First-principles data

glassy InGaZnO4, Zn atom (bonded to 4 O; 3.01 Å from the defect) at an O vacancy (charge +2; the missing O was bonded to 3 In; nearest metals In at 2.1 Å, In at 2.2 Å, In at 2.2 Å, Zn at 3.0 Å and In at 3.2 Å) / DFT-r2SCAN (remark: not checked against measurements; a learned potential made the glass; without the cell's charged background, about 0.2 eV higher per unit of positive charge; with the core hole its sign may differ) / initial-state zinc 1s core-electron binding energy minus its mean value in the film without defects 0.25 eV / Zn 1s binding energy shift in the initial-state approximation, relative to the same atom without the defect 0.16 eV
single tungsten adatom at an A-type step, with its square microfacet, on Ru(0001) / transition-state theory on RPBE with PBEsol's prefactor (remark: the same calculation in r2SCAN+rVV10 missed its lab check on barriers; the adatom is metastable, as it's lower once it enters or rearranges the surface) / terrace hopping rate per path at 25 °C 260 s⁻¹ / terrace hopping rate per path at 100 °C 26000 s⁻¹ / terrace hopping rate per path at 250 °C 5e+06 s⁻¹ / terrace hopping rate per path at 400 °C 9.2e+07 s⁻¹
α-cristobalite SiO2(101) with 4.9 OCH3 per nm², recoil ejection of CH3 from the surface, CH3 with 1 C-O bond to the surface given 6.186 eV of translational energy straight out along the normal, its C starting 1.02 Å under the highest atom, single run in a 1.63 nm² cell at 0 K / r²SCAN molecular dynamics / max. displacement in the slab as the CH3 group gets clear 0.54 Å
Si(100)-(2×1), with one Cl on each dimer atom, etch step (*Ge)2SiCl2 + HCl(g) → (*Ge)SiCl3 + *GeH (HCl breaking the Si-Ge back bond; once the site has reacted with 1 Cl2; Ge in place of three of the site's Si neighbours), 1.18 nm² cell / ωB97M-V//r²SCAN+rVV10 (remark: r2SCAN+rVV10 missed its lab check on barriers; a lower path may exist; includes the strain of a crowded layer) / intrinsic barrier from the adsorbed state 2.10 eV / transition-state energy relative to the separated reactants 1.93 eV / backward reaction barrier 2.10 eV / overall barrier (largest rise from any state to a later one) 2.10 eV
amorphous HfO2 with 6.7 OH per nm², C atom (bonded to 3 H and Al; 0.2 Å below the adsorbate-free surface's top heavy atom) of intact adsorbed AlMe2(OiPr), coverage 0.84 per nm² / HSE06 ΔSCF on r²SCAN+rVV10 geometries (remark: its lab check passed, but had no case like this; one small patch, and a learned potential made the glass) / C 1s XPS peak position on a binding-energy scale zeroed at the adsorbate-free surface's vacuum level and calibrated with one measured line 287.80 eV